Relaxed structures from a DFT study of Nb on Al's site in Al2SbAs (P-4m2)

They can include metastable forms and reference structures, such as a clean host or a free molecule. Learned potentials proposed many of the starting structures, and made any amorphous part.

A periodic cell (Al23As12NbSb12, charge +2), relaxed in r2SCAN+rVV10 with forces of up to 0.19 eV/Å left:
48
Lattice="-4.1789 -8.3578 -5.9181 4.1789 -8.3578 5.9181 -8.3578 4.1789 5.9181" pbc="T T T"
Nb -4.175 -6.349 -4.188
As -6.357 -6.259 -2.949
Al -2.132 -12.564 -1.61
Al -6.275 -8.413 -1.57
Al -6.272 -4.139 -1.574
Al -2.082 -8.408 -1.536
Al -2.09 -4.134 -1.542
Sb 0.008 -12.629 0.049
Sb -4.19 -8.354 0.012
Sb -8.361 -4.206 0.02
Sb -4.191 -4.198 0.017
Sb 0.015 -4.164 0.028
Al -4.184 -10.446 1.592
Al -8.348 -6.297 1.604
Al -4.184 -6.281 1.615
Al -0.007 -6.284 1.611
Al -8.28 -2.099 1.578
Al -4.183 -2.104 1.599
Al -0.005 -10.464 1.666
Al 0.014 -2.097 1.672
As -6.279 -10.461 2.944
As -2.109 -10.448 2.964
As -10.418 -6.277 2.985
As -6.28 -6.291 2.972
As -2.089 -6.277 2.959
As -10.354 -2.082 3.003
As -6.247 -2.107 2.983
As -2.092 -2.098 2.959
Al -6.202 -12.545 4.27
Al -6.224 -8.389 4.292
Al -2.099 -8.355 4.312
Al 2.035 -8.358 4.293
Al -6.26 -4.203 4.321
Al -2.094 -4.191 4.308
Al -6.27 -0.013 4.32
Sb -8.342 -12.518 5.892
Sb -4.179 -8.361 5.929
Sb -0.015 -8.386 5.918
Sb -8.334 -4.217 5.938
Sb -4.174 -4.189 5.909
Sb -0.011 -4.172 5.922
Sb -4.188 -0.007 5.918
Al -4.192 -6.264 7.5
Al -0.088 -6.282 7.466
Al -4.181 -2.107 7.494
As -6.258 -6.276 8.889
As -2.118 -6.288 8.881
As -6.254 -2.096 8.874

A periodic cell (Al23As12NbSb12, atomic moments summing to 1.4 μB), relaxed in r2SCAN+rVV10 with forces of up to 0.15 eV/Å left:
48
Lattice="-4.1789 -8.3578 -5.9181 4.1789 -8.3578 5.9181 -8.3578 4.1789 5.9181" pbc="T T T"
As -6.42 -6.272 -2.905
Al -2.098 -12.538 -1.617
Al -6.309 -8.382 -1.591
Al -2.047 -8.374 -1.568
Al -6.313 -4.163 -1.589
Al -2.051 -4.155 -1.566
Sb -4.185 -8.354 -0.032
Sb -8.379 -4.162 0.02
Sb -4.185 -4.18 -0.029
Al -0.003 -10.47 1.609
Al -4.186 -10.445 1.563
Al -8.352 -6.266 1.59
Al -4.18 -6.268 1.569
Al 0.001 -6.269 1.592
Al -8.295 -2.073 1.598
Al -4.162 -2.095 1.573
Al 0.023 -2.064 1.608
Nb -0.003 -14.621 1.719
As -2.108 -10.453 2.946
As -6.265 -10.446 2.935
As -6.26 -6.267 2.947
As -2.094 -6.269 2.941
As -2.082 -2.092 2.946
As 2.088 -10.454 2.961
As -10.428 -6.26 2.967
As 2.084 -6.272 2.956
As -10.307 -2.086 3.039
As -6.224 -2.092 2.965
Al -6.257 -12.53 4.293
Al -6.252 -8.36 4.292
Al -2.092 -8.36 4.293
Al 2.077 -8.361 4.303
Al -6.264 -4.184 4.316
Al -2.089 -4.18 4.299
Al -6.268 0 4.32
Sb -4.17 -8.356 5.901
Sb -0.011 -8.367 5.898
Sb -8.35 -8.346 5.881
Sb -8.33 -4.197 5.944
Sb -4.172 -4.181 5.905
Sb -0.006 -4.183 5.901
Sb -8.332 0.017 5.946
Sb -4.196 -0.009 5.938
Al -4.205 -6.269 7.495
Al -0.081 -6.275 7.486
Al -4.191 -2.102 7.509
As -2.132 -6.271 8.874
Sb -4.172 -4.182 11.802

A periodic cell (Al23As12NbSb12, charge -2), relaxed in r2SCAN+rVV10:
48
Lattice="-4.1789 -8.3578 -5.9181 4.1789 -8.3578 5.9181 -8.3578 4.1789 5.9181" pbc="T T T"
Sb -4.131 -7.923 -5.553
Nb -4.166 -5.902 -3.261
As -6.586 -6.535 -3.026
Al -2.219 -4.2 -2.031
Al -6.38 -8.542 -1.688
Al -1.993 -8.483 -1.636
Al -1.975 -12.546 -1.465
Sb -4.215 -8.342 -0.154
Sb -4.177 -4.34 -0.204
Sb -8.148 -4.216 -0.199
Sb -0.15 -4.111 -0.147
Sb -4.187 -12.533 0.024
Sb -0.007 -12.601 0.339
Al -4.094 -2.194 1.423
Al -4.254 -10.371 1.547
Al -4.208 -6.299 1.547
Al -8.3 -6.242 1.53
Al -8.109 -2.174 1.485
Al 0.071 -1.998 1.499
Al 0.003 -10.339 1.64
Al -0.004 -6.142 1.56
As -2.043 -2.224 2.844
As -2.166 -10.272 2.889
As -10.376 -6.368 2.939
As -2.106 -6.26 2.922
As -10.071 -2.337 2.897
As -6.095 -2.121 2.904
As -6.302 -10.393 3.017
As -6.267 -6.296 2.992
As 2.06 -6.216 3.024
As 2.058 -10.23 3.061
Al -1.93 -12.557 3.844
Al -2.149 -8.294 4.318
Al -6.244 -4.171 4.31
Al -2.086 -4.208 4.296
Al -6.309 -0.021 4.316
Al -6.331 -12.433 4.501
Al -6.375 -8.348 4.475
Al 2.209 -8.199 4.517
Sb -0.045 -8.334 5.92
Sb -4.164 -4.161 5.936
Sb -8.319 -4.104 5.94
Sb -4.215 -0.043 5.932
Sb -4.2 -8.318 5.99
Al -0.274 -6.256 7.552
Al -4.279 -6.204 7.586
Al -4.221 -2.082 7.578
As -2.259 -6.195 9.005

A periodic cell (Al23As12NbSb12, charge -2, atomic moments summing to 1.6 μB), relaxed in r2SCAN+rVV10 with forces of up to 0.22 eV/Å left:
48
Lattice="-4.1789 -8.3578 -5.9181 4.1789 -8.3578 5.9181 -8.3578 4.1789 5.9181" pbc="T T T"
Nb -3.996 -6.269 -4.065
As -6.36 -6.273 -2.953
Al -2.1 -12.532 -1.682
Al -2.051 -8.376 -1.578
Al -6.296 -8.335 -1.599
Al -6.313 -4.207 -1.603
Al -2.067 -4.14 -1.566
Sb -0.058 -12.634 -0.049
Sb -4.177 -8.351 -0.013
Sb 0.016 -8.414 0.045
Sb -8.401 -4.157 -0.001
Sb -4.193 -4.179 -0.005
Sb 0.01 -4.123 0.049
Al -0.014 -10.563 1.568
Al -4.183 -10.458 1.568
Al -4.183 -6.268 1.593
Al -0.014 -6.268 1.556
Al -8.371 -6.246 1.589
Al -8.249 -2.078 1.59
Al -4.135 -2.084 1.589
Al 0.014 -1.98 1.575
As 2.061 -10.488 2.935
As -6.276 -10.448 2.925
As 2.058 -6.279 2.915
As -10.45 -6.228 2.949
As -2.1 -10.476 2.951
As -6.279 -6.265 2.955
As -2.089 -6.273 2.951
As -6.196 -2.085 2.977
As -2.062 -2.073 2.968
As -10.126 -2.074 3.152
Al 2.06 -8.379 4.242
Al -6.331 -12.526 4.308
Al -6.31 -8.367 4.304
Al -2.09 -8.376 4.294
Al -6.282 -4.182 4.321
Al -2.073 -4.176 4.303
Al -6.292 0.012 4.325
Sb -4.187 -8.366 5.888
Sb -0.003 -8.359 5.898
Sb 4.099 -8.266 5.876
Sb -4.174 -4.185 5.898
Sb 0.015 -4.197 5.897
Sb -4.2 0.01 5.929
Al -4.218 -6.28 7.494
Al -0.059 -6.277 7.518
Al -4.202 -2.093 7.497
As -2.153 -6.267 8.873

A periodic cell (Al23As12NbSb12, charge -2, atomic moments summing to 2.1 μB), relaxed in r2SCAN+rVV10 with forces of up to 0.16 eV/Å left:
48
Lattice="-4.1789 -8.3578 -5.9181 4.1789 -8.3578 5.9181 -8.3578 4.1789 5.9181" pbc="T T T"
Nb -4.139 -6.268 -4.085
As -6.462 -6.275 -2.923
Al -2.073 -12.526 -1.643
Al -6.308 -8.345 -1.599
Al -2.034 -8.347 -1.579
Al -6.328 -4.197 -1.602
Al -2.045 -4.18 -1.579
Sb -0.036 -16.642 -0.039
Sb -8.374 -8.355 0.032
Sb -4.175 -8.345 -0.031
Sb -4.183 -4.176 -0.038
Sb -8.399 -4.148 0.011
Sb 0.023 -4.14 0.042
Al -4.19 -10.452 1.555
Al -0.015 -10.542 1.571
Al -4.178 -6.254 1.571
Al -0.001 -6.268 1.579
Al -8.354 -6.241 1.597
Al -8.257 -2.08 1.614
Al -4.131 -2.089 1.576
Al 0.029 -1.998 1.581
As -2.11 -10.468 2.94
As 2.057 -10.491 2.945
As -6.264 -10.445 2.936
As -2.094 -6.267 2.946
As 2.071 -6.281 2.947
As -6.252 -6.245 2.948
As -10.435 -6.229 2.959
As -6.178 -2.086 2.968
As -2.06 -2.077 2.954
As -10.212 -2.085 3.061
Al -6.308 -12.535 4.303
Al -6.288 -8.353 4.294
Al -2.098 -8.373 4.294
Al 2.085 -8.39 4.277
Al -6.256 -4.173 4.318
Al -2.078 -4.172 4.303
Al -6.268 0.004 4.325
Sb -8.367 -8.435 5.872
Sb -4.186 -8.375 5.894
Sb -0.004 -8.362 5.886
Sb -4.165 -4.182 5.918
Sb 0.013 -4.199 5.893
Sb -8.324 -4.218 5.957
Al -4.228 -6.289 7.498
Al -0.11 -6.285 7.504
Al -4.195 -2.093 7.522
As -2.169 -6.282 8.874

A periodic cell (Al23As12NbSb12, charge -1, atomic moments summing to 1.8 μB), relaxed in r2SCAN+rVV10 with forces of up to 0.18 eV/Å left:
48
Lattice="-4.1789 -8.3578 -5.9181 4.1789 -8.3578 5.9181 -8.3578 4.1789 5.9181" pbc="T T T"
Nb -4.024 -6.267 -4.069
As -6.398 -6.272 -2.983
Al -2.099 -12.531 -1.636
Al -2.033 -8.376 -1.567
Al -6.311 -8.336 -1.621
Al -6.329 -4.207 -1.622
Al -2.048 -4.157 -1.567
Sb -0.057 -16.637 -0.025
Sb -0.042 -12.613 -0.027
Sb -8.37 -8.353 0.014
Sb -4.187 -8.351 -0.04
Sb 0.031 -8.405 0.043
Sb -8.388 -4.16 0.006
Sb -4.197 -4.184 -0.039
Sb 0.019 -4.137 0.046
Al -0.019 -10.535 1.581
Al -4.198 -10.448 1.556
Al -8.36 -6.251 1.591
Al -4.186 -6.267 1.567
Al -0.008 -6.269 1.572
Al -8.226 -2.078 1.588
Al -4.13 -2.091 1.563
Al 0.025 -2.005 1.578
As -2.118 -10.465 2.941
As -6.274 -10.445 2.937
As -2.099 -6.269 2.939
As 2.066 -6.274 2.94
As -2.064 -2.08 2.948
As 2.056 -10.475 2.952
As -6.265 -6.269 2.952
As -10.439 -6.243 2.957
As -6.173 -2.089 2.969
As -10.126 -2.086 3.115
Al -6.315 -12.526 4.321
Al -6.3 -8.363 4.319
Al -2.105 -8.369 4.29
Al 2.064 -8.371 4.285
Al -6.266 -4.183 4.319
Al -2.088 -4.173 4.297
Al -6.279 0.007 4.327
Sb -4.185 -8.362 5.899
Sb -0.022 -8.355 5.893
Sb -4.174 -4.186 5.91
Sb -0.008 -4.192 5.896
Al -4.227 -6.279 7.505
Al -0.097 -6.273 7.508
Al -4.198 -2.094 7.507
As -2.164 -6.266 8.882

A periodic cell (Al23As12NbSb12, charge +1, atomic moments summing to 0.7 μB), relaxed in r2SCAN+rVV10 with forces of up to 0.19 eV/Å left:
48
Lattice="-4.1789 -8.3578 -5.9181 4.1789 -8.3578 5.9181 -8.3578 4.1789 5.9181" pbc="T T T"
Sb -4.167 -8.342 -5.878
Nb -4.178 -6.277 -4.094
As -6.432 -6.294 -2.922
Al -2.099 -12.572 -1.59
Al -6.293 -8.426 -1.578
Al -6.292 -4.163 -1.581
Al -2.062 -8.413 -1.545
Al -2.068 -4.154 -1.541
Sb 0.018 -12.585 0.039
Sb -4.189 -8.364 -0.009
Sb -8.374 -4.204 0.014
Sb -4.191 -4.208 -0.001
Al -4.186 -10.459 1.58
Al -0.001 -10.474 1.643
Al -8.346 -6.294 1.602
Al -4.181 -6.291 1.602
Al 0.001 -6.285 1.612
Al -8.261 -2.099 1.573
Al -4.163 -2.112 1.587
Al 0.029 -2.099 1.642
As -6.272 -10.459 2.943
As -2.11 -10.462 2.96
As 2.093 -10.457 2.99
As -10.412 -6.293 2.99
As -6.27 -6.292 2.971
As -2.091 -6.287 2.958
As -10.288 -2.105 3.03
As -6.223 -2.113 2.975
As -2.082 -2.121 2.955
Al -6.254 -12.532 4.298
Al -6.249 -8.388 4.307
Al -2.096 -8.372 4.308
Al 2.074 -8.356 4.325
Al -6.262 -4.204 4.325
Al -2.095 -4.202 4.313
Al -6.27 -0.022 4.325
Sb -4.174 -8.365 5.918
Sb -0.015 -8.384 5.916
Sb -8.331 -4.211 5.949
Sb -4.176 -4.2 5.918
Sb -0.01 -4.19 5.915
Sb -8.334 -0.004 5.949
Sb -4.191 -0.02 5.931
Al -4.212 -6.279 7.511
Al -0.124 -6.284 7.48
Al -4.184 -2.115 7.505
As -2.152 -6.282 8.901
As -6.258 -2.104 8.883

A periodic cell (Al23As12NbSb12, charge +2), relaxed in r2SCAN+rVV10 with forces of up to 0.18 eV/Å left:
48
Lattice="-4.1789 -8.3578 -5.9181 4.1789 -8.3578 5.9181 -8.3578 4.1789 5.9181" pbc="T T T"
Sb -4.177 -8.269 -5.833
As -6.387 -6.333 -2.935
Al -2.164 -12.575 -1.633
Al -6.288 -8.458 -1.568
Al -6.287 -4.172 -1.574
Al -2.08 -4.163 -1.552
Al -2.087 -8.452 -1.549
Sb -4.194 -8.384 -0.004
Sb -8.375 -4.231 0.019
Sb -4.189 -4.217 -0.003
Sb 0.014 -4.193 0.018
Al -4.189 -10.472 1.582
Al -8.35 -6.324 1.597
Al -4.177 -6.302 1.589
Al -0.015 -6.311 1.602
Al -8.266 -2.116 1.565
Al -4.182 -2.126 1.592
Al -0.011 -2.103 1.649
Al 0.003 -10.473 1.686
Nb -0.011 -14.516 1.754
As -6.282 -10.464 2.942
As -6.265 -6.292 2.948
As -2.115 -10.478 2.967
As 2.108 -10.454 3.001
As -10.437 -6.305 2.956
As -2.095 -6.308 2.951
As -10.341 -2.153 2.992
As -6.245 -2.122 2.977
As -2.104 -2.141 2.956
Al -6.249 -12.519 4.31
Al -6.187 -8.378 4.267
Al -2.094 -8.379 4.313
Al 2.047 -8.343 4.337
Al -6.259 -4.219 4.316
Al -2.104 -4.229 4.31
Al -6.274 -0.026 4.32
Sb -8.341 -8.381 5.851
Sb -4.166 -8.373 5.932
Sb -0.021 -8.389 5.939
Sb -8.34 -4.251 5.928
Sb -4.182 -4.21 5.912
Sb -0.022 -4.2 5.92
Sb -4.196 -0.038 5.921
Al -4.199 -6.278 7.51
Al -0.126 -6.281 7.491
Al -4.19 -2.128 7.497
As -2.152 -6.274 8.918
As -6.267 -2.118 8.872

A periodic cell (Al47As24NbSb24, atomic moments summing to 1.4 μB), relaxed in r2SCAN+rVV10:
96
Lattice="0 8.3578 11.8363 8.3578 -12.5367 0 8.3578 12.5367 0" pbc="T T T"
Sb 4.178 -4.174 0.006
Sb 8.359 -4.183 0.013
Sb 12.538 -4.175 0.005
Sb 4.179 0 0.001
Sb 8.359 0.005 0.01
Sb 12.536 -0.001 0
Sb 8.358 4.184 0.003
Sb 8.358 8.371 0.009
Al 8.359 -6.286 1.597
Al 4.182 -2.085 1.602
Al 8.359 -2.087 1.603
Al 12.535 -2.086 1.601
Al 4.241 2.092 1.595
Al 8.359 2.096 1.6
Al 12.477 2.092 1.593
Al 4.182 6.27 1.598
Al 8.358 6.274 1.598
Al 12.535 6.27 1.596
Al 8.359 10.47 1.6
Nb 8.358 -10.442 1.737
As 6.266 -6.264 2.959
As 10.451 -6.264 2.961
As 6.269 -2.086 2.967
As 10.447 -2.086 2.967
As 2.222 2.094 3.029
As 6.296 2.094 2.977
As 10.422 2.093 2.975
As 14.495 2.093 3.028
As 6.269 6.271 2.963
As 10.446 6.271 2.961
As 6.267 10.448 2.963
As 10.45 10.45 2.964
Al 6.268 -4.178 4.326
Al 10.447 -4.178 4.327
Al 2.12 -0.016 4.349
Al 6.271 0 4.333
Al 10.443 0 4.332
Al 14.596 -0.017 4.347
Al 2.122 4.204 4.349
Al 6.273 4.187 4.332
Al 10.442 4.187 4.329
Al 14.595 4.204 4.345
Al 6.269 8.359 4.326
Al 10.446 8.36 4.325
Sb 8.357 -8.357 5.907
Sb 8.358 -4.178 5.921
Sb 4.197 -0.008 5.949
Sb 8.358 0.001 5.929
Sb 12.519 -0.006 5.946
Sb 4.2 4.196 5.945
Sb 8.359 4.184 5.928
Sb 12.516 4.193 5.942
Sb 4.181 8.356 5.92
Sb 8.359 8.362 5.923
Sb 12.535 8.358 5.919
Sb 8.358 12.546 5.909
Al 8.358 -6.27 7.513
Al 8.357 -2.091 7.519
Al 4.177 2.096 7.523
Al 8.359 2.093 7.521
Al 12.54 2.096 7.522
Al 4.193 6.28 7.533
Al 8.357 6.275 7.522
Al 12.523 6.279 7.528
Al 4.179 10.438 7.525
Al 12.538 10.437 7.527
Al 8.358 10.457 7.513
Al 8.359 14.633 7.511
As 6.268 -2.094 8.88
As 10.447 -2.093 8.877
As 6.266 2.097 8.882
As 10.451 2.097 8.88
As 2.093 6.266 8.876
As 6.277 6.275 8.895
As 10.439 6.275 8.892
As 14.621 6.266 8.874
As 6.272 10.451 8.883
As 10.443 10.451 8.883
As 6.273 14.633 8.88
As 10.443 14.632 8.881
Al 6.259 0.001 10.229
Al 10.457 0.001 10.228
Al 2.088 4.184 10.247
Al 14.627 4.184 10.246
Al 2.095 8.356 10.232
Al 10.442 8.363 10.249
Al 14.62 8.354 10.233
Al 6.271 12.544 10.242
Al 10.444 12.543 10.242
Al 6.27 4.182 10.253
Al 10.445 4.182 10.25
Al 6.272 8.364 10.251
Sb 8.359 -4.157 11.82
Sb 8.358 -0.016 11.813
Sb 4.183 12.54 11.835
Sb 12.534 12.539 11.834

A periodic cell (Al47As24NbSb24, charge -1, atomic moments summing to 1.8 μB), relaxed in r2SCAN+rVV10:
96
Lattice="0 8.3578 11.8363 8.3578 -12.5367 0 8.3578 12.5367 0" pbc="T T T"
Sb 8.334 -12.447 0.025
Sb 8.336 -8.454 0.017
Sb 4.177 -4.177 0.001
Sb 8.359 -4.199 0.013
Sb 8.363 0.001 0.01
Sb 8.36 8.377 0.007
Al 8.356 -6.328 1.573
Al 4.184 -2.085 1.598
Al 8.362 -2.096 1.599
Al 12.538 -2.083 1.593
Al 4.302 2.089 1.589
Al 8.374 2.094 1.602
Al 12.461 2.088 1.604
Al 4.181 6.264 1.592
Al 8.359 6.275 1.591
Al 12.539 6.259 1.587
Al 8.358 10.501 1.577
Nb 8.488 -10.446 1.887
As 6.267 -6.275 2.954
As 10.449 -6.262 2.952
As 6.272 -2.091 2.965
As 10.45 -2.087 2.965
As 6.336 2.09 2.982
As 10.409 2.088 2.981
As 14.482 2.089 2.963
As 6.27 6.271 2.959
As 10.447 6.267 2.955
As 10.45 10.442 2.956
As 6.268 10.453 2.958
As 2.397 2.091 3.095
Al 6.27 -4.19 4.321
Al 10.445 -4.182 4.321
Al 2.147 -0.026 4.346
Al 6.28 -0.005 4.338
Al 10.444 -0.004 4.338
Al 14.586 0.018 4.313
Al 2.147 4.209 4.344
Al 6.279 4.186 4.333
Al 10.444 4.183 4.327
Al 14.586 4.162 4.309
Al 6.267 8.366 4.319
Al 10.448 8.357 4.317
Sb 8.36 -8.366 5.875
Sb 8.358 -4.182 5.922
Sb 8.364 -0.011 5.941
Sb 12.527 -0.014 5.945
Sb 8.366 4.184 5.931
Sb 12.523 4.186 5.934
Sb 4.179 8.357 5.92
Sb 8.359 8.364 5.918
Sb 12.536 8.35 5.918
Sb 8.359 12.55 5.879
Sb 4.21 -0.025 5.962
Sb 4.211 4.208 5.957
Al 8.358 -6.287 7.499
Al 8.356 -2.101 7.537
Al 4.183 2.096 7.519
Al 8.359 2.091 7.525
Al 12.532 2.091 7.52
Al 4.194 6.287 7.544
Al 8.359 6.276 7.521
Al 12.526 6.268 7.523
Al 4.165 10.436 7.532
Al 12.553 10.425 7.538
Al 8.358 10.467 7.498
Al 8.362 14.631 7.492
As 6.27 -2.105 8.898
As 10.445 -2.101 8.895
As 6.266 2.097 8.882
As 10.448 2.086 8.889
As 2.087 6.271 8.877
As 6.282 6.28 8.899
As 10.44 6.272 8.888
As 14.623 6.256 8.865
As 6.272 10.45 8.874
As 10.442 10.448 8.875
As 6.276 14.63 8.867
As 10.442 14.633 8.87
Al 6.281 -0.001 10.243
Al 2.086 4.184 10.239
Al 6.272 4.18 10.248
Al 10.444 4.177 10.247
Al 14.632 4.178 10.236
Al 14.643 8.338 10.247
Al 10.446 8.359 10.246
Al 6.269 12.544 10.233
Al 10.448 12.545 10.235
Al 10.419 -0.006 10.262
Al 2.055 8.351 10.268
Al 6.275 8.367 10.251
Sb 12.542 4.179 11.835
Sb 4.181 8.358 11.832
Sb 12.54 8.363 11.83
Sb 4.185 12.533 11.828
Sb 8.358 12.54 11.832
Sb 12.535 12.525 11.827

A periodic cell (Al47As24NbSb24, charge +1, atomic moments summing to 0.7 μB), relaxed in r2SCAN+rVV10:
96
Lattice="0 8.3578 11.8363 8.3578 -12.5367 0 8.3578 12.5367 0" pbc="T T T"
Sb 8.363 -12.474 0.03
Sb 8.359 -8.421 0.024
Sb 4.178 -4.176 0.006
Sb 8.36 -4.197 0.007
Sb 12.538 -4.177 0.006
Sb 8.359 -0.001 0.004
Sb 12.536 -0.007 0
Sb 8.359 4.188 0.003
Sb 8.361 8.379 0.008
Al 8.36 -6.285 1.61
Al 4.187 -2.091 1.602
Al 8.359 -2.096 1.596
Al 12.532 -2.092 1.602
Al 4.274 2.094 1.566
Al 8.358 2.094 1.591
Al 12.442 2.096 1.566
Al 4.189 6.277 1.604
Al 8.359 6.281 1.599
Al 12.53 6.277 1.602
Al 8.362 10.466 1.613
Nb 8.358 -10.448 1.806
As 6.265 -6.257 2.959
As 10.454 -6.259 2.961
As 6.273 -2.087 2.962
As 10.444 -2.088 2.961
As 2.233 2.09 3.009
As 6.3 2.094 2.977
As 10.415 2.094 2.977
As 14.483 2.097 3.007
As 6.274 6.271 2.964
As 10.444 6.27 2.963
As 6.266 10.441 2.959
As 10.455 10.439 2.963
Al 6.268 -4.171 4.328
Al 10.45 -4.172 4.329
Al 6.275 -0.004 4.324
Al 10.441 -0.004 4.324
Al 14.613 -0.041 4.349
Al 6.274 4.189 4.331
Al 10.438 4.189 4.33
Al 6.271 8.354 4.33
Al 10.448 8.351 4.331
Al 2.109 -0.044 4.353
Al 2.11 4.226 4.356
Al 14.605 4.229 4.356
Sb 8.36 -4.18 5.917
Sb 4.198 0 5.935
Sb 8.359 0.003 5.922
Sb 12.522 0.005 5.93
Sb 0.001 4.179 5.918
Sb 4.198 4.184 5.943
Sb 8.357 4.181 5.93
Sb 12.516 4.184 5.943
Sb 4.182 8.354 5.921
Sb 8.36 8.361 5.923
Sb 12.538 8.355 5.921
Sb 8.361 12.549 5.917
Al 8.359 -6.261 7.517
Al 8.359 -2.09 7.504
Al 4.179 2.089 7.531
Al 8.359 2.088 7.519
Al 12.54 2.09 7.53
Al 4.184 6.278 7.532
Al 8.358 6.272 7.52
Al 12.535 6.28 7.532
Al 4.193 10.442 7.513
Al 12.529 10.44 7.517
Al 8.359 10.452 7.514
Al 8.359 14.632 7.521
As 6.271 -2.09 8.867
As 10.448 -2.088 8.862
As 6.275 2.089 8.889
As 10.443 2.089 8.889
As 2.084 6.274 8.887
As 6.274 6.265 8.887
As 10.443 6.267 8.886
As 14.634 6.275 8.889
As 6.274 10.451 8.881
As 10.444 10.451 8.881
As 6.272 14.637 8.884
As 10.444 14.635 8.882
Al 6.253 -0.012 10.226
Al 10.466 -0.012 10.225
Al 2.106 8.374 10.226
Al 6.275 8.357 10.237
Al 10.442 8.358 10.238
Al 14.614 8.373 10.23
Al 6.275 12.544 10.236
Al 10.441 12.543 10.236
Al 2.09 4.185 10.251
Al 6.268 4.179 10.254
Al 10.448 4.18 10.251
Al 14.628 4.186 10.253
Sb 4.184 8.35 11.834
Sb 4.185 12.553 11.834
Sb 12.533 12.553 11.833

A periodic cell (Al23As12NbSb12, charge +2), relaxed in r2SCAN+rVV10 with forces of up to 0.11 eV/Å left:
48
Lattice="-4.1789 -8.3578 -5.9181 4.1789 -8.3578 5.9181 -8.3578 4.1789 5.9181" pbc="T T T"
As -6.361 -6.272 -2.951
Al -2.149 -12.551 -1.627
Al -6.282 -8.414 -1.578
Al -2.084 -8.402 -1.554
Al -6.272 -4.136 -1.581
Al -2.087 -4.124 -1.557
Sb -4.191 -8.351 -0.006
Sb -8.362 -4.198 0.006
Sb -4.188 -4.195 0.003
Al -4.181 -10.442 1.577
Al -8.348 -6.288 1.59
Al -4.179 -6.279 1.6
Al -0.01 -6.267 1.594
Al -8.264 -2.086 1.555
Al -4.177 -2.1 1.586
Nb 0.004 -14.617 1.71
Al -0.005 -10.435 1.66
Al 0.007 -2.092 1.655
As -6.277 -10.444 2.93
As -2.088 -6.271 2.949
As -2.109 -10.443 2.959
As -10.422 -6.27 2.966
As -6.276 -6.275 2.957
As -10.345 -2.087 2.984
As -6.242 -2.098 2.97
As -2.094 -2.1 2.951
Al -6.206 -12.521 4.263
Al -6.208 -8.369 4.275
Al -2.088 -8.348 4.303
Al 2.03 -8.335 4.286
Al -6.262 -4.191 4.31
Al -2.095 -4.19 4.303
Al -6.271 -0.003 4.309
Sb -8.344 -12.494 5.907
Sb -8.349 -8.378 5.909
Sb -0.012 -8.375 5.917
Sb -4.167 -8.348 5.914
Sb -8.336 -4.199 5.921
Sb -4.178 -4.179 5.897
Sb -0.016 -4.17 5.915
Sb -8.342 0.025 5.923
Sb -4.194 0.004 5.907
Al -4.192 -6.253 7.488
Al -0.099 -6.27 7.465
Al -4.18 -2.096 7.478
As -6.252 -6.257 8.882
As -2.13 -6.269 8.882
As -6.256 -2.082 8.856

A periodic cell (Al47As24NbSb24, charge +2), relaxed in r2SCAN+rVV10:
96
Lattice="0 8.3578 11.8363 8.3578 -12.5367 0 8.3578 12.5367 0" pbc="T T T"
Sb 8.354 -12.438 0.014
Sb 4.174 -4.173 0.009
Sb 8.356 -4.225 0.005
Sb 12.534 -4.173 0.013
Sb 4.186 -0.004 0.018
Sb 8.354 -0.015 0.016
Sb 12.519 -0.005 0.016
Sb 4.193 4.196 0.009
Sb 8.354 4.206 0.017
Sb 12.519 4.194 0.013
Sb 8.352 8.418 0.016
Al 4.19 -2.095 1.606
Al 8.36 -2.116 1.608
Al 12.527 -2.095 1.61
Al 4.27 2.099 1.576
Al 8.357 2.096 1.595
Al 12.44 2.095 1.575
Al 4.197 6.28 1.605
Al 8.358 6.302 1.611
Al 12.524 6.282 1.604
Nb 8.361 -10.405 1.736
Al 8.363 -6.274 1.66
Al 8.355 10.471 1.664
As 6.257 -6.259 2.964
As 10.465 -6.264 2.972
As 6.269 -2.093 2.966
As 10.444 -2.091 2.97
As 2.176 2.084 3
As 6.291 2.095 2.986
As 10.418 2.098 2.988
As 14.536 2.084 2.987
As 6.271 6.275 2.974
As 10.445 6.279 2.97
As 6.253 10.446 2.98
As 10.46 10.448 2.974
Al 6.267 -4.17 4.336
Al 10.446 -4.169 4.339
Al 6.273 -0.006 4.322
Al 10.436 -0.004 4.325
Al 6.277 4.19 4.335
Al 10.433 4.195 4.334
Al 6.273 8.349 4.346
Al 10.438 8.352 4.342
Al 2.093 -0.05 4.374
Al 14.617 -0.047 4.374
Al 2.092 4.232 4.376
Al 14.62 4.236 4.365
Sb 8.354 -4.182 5.927
Sb 4.196 0.013 5.935
Sb 8.351 0.008 5.927
Sb 12.512 0.012 5.933
Sb 4.189 4.176 5.946
Sb 8.354 4.189 5.939
Sb 12.524 4.187 5.931
Sb 4.175 8.357 5.926
Sb 8.356 8.363 5.938
Sb 12.535 8.359 5.925
Sb 8.354 12.548 5.943
Sb 8.352 16.72 5.944
Al 8.357 -6.251 7.529
Al 8.362 -2.087 7.498
Al 4.172 2.088 7.54
Al 8.359 2.093 7.515
Al 12.548 2.096 7.528
Al 4.179 6.287 7.536
Al 8.357 6.276 7.528
Al 12.536 6.286 7.534
Al 4.204 10.443 7.512
Al 8.359 10.445 7.527
Al 12.516 10.442 7.515
Al 8.36 14.633 7.537
As 6.274 -2.084 8.866
As 10.447 -2.084 8.866
As 6.275 2.096 8.892
As 10.446 2.104 8.879
As 2.08 6.277 8.898
As 6.268 6.271 8.894
As 10.445 6.266 8.891
As 14.631 6.277 8.898
As 6.272 10.454 8.891
As 10.444 10.451 8.893
As 6.271 14.64 8.893
As 10.442 14.638 8.899
Al 6.2 -0.002 10.208
Al 10.52 0.005 10.197
Al 2.143 8.378 10.222
Al 6.278 8.362 10.245
Al 10.431 8.357 10.243
Al 14.565 8.377 10.22
Al 6.285 12.545 10.241
Al 10.43 12.543 10.244
Al 2.085 4.19 10.259
Al 6.261 4.183 10.255
Al 10.452 4.182 10.254
Al 14.623 4.187 10.258
Sb 8.364 -0.05 11.805
